Calculated properties

formula  space group  case  theory  remark  result
Pd3Bi  Pmmn  -  r2SCAN-L  -  formation energy per atom -0.2 eV/atom
BaZn2As2  P4/mmm  -  PBEsol+SOC  doubtful  average DOS within approximately ±0.2 eV of the Fermi level 0.290 states/eV per atom
In3N2P  P3m1  +3% uniaxial strain along [11-20], other dimensions held  r²SCAN  -  average distance from each atom to its closest neighbor 2.257 Å; shortest center-to-vertex distance in the In coordination polyhedron 2.176 Å; longest center-to-vertex distance in the In coordination polyhedron 2.539 Å
YScO2S  P4mm  -  HSE06+BSE  -  binding energy of the lowest Q = 0 exciton 0.437 eV; real part of the complex refractive index at 589 nm with excitonic effects 2.247
Cd2Mg2STe2Se  Amm2  -  PBEsol  -  formation energy per atom -0.8 eV/atom
BaMgAu2Zn2  P-3m1  on the lattice of BaMgAu2Al2  MGGAC  -  average DOS within approximately ±0.2 eV of the Fermi level 0.524 states/eV per atom
NbRuIr2  P4/mmm  -  PBEsol  without LO-TO splitting  top zone-centre optical mode 189 1/cm
As4SiS8  F-43m  at 1 GPa  PBEsol  -  cell volume per atom 21 Å³/atom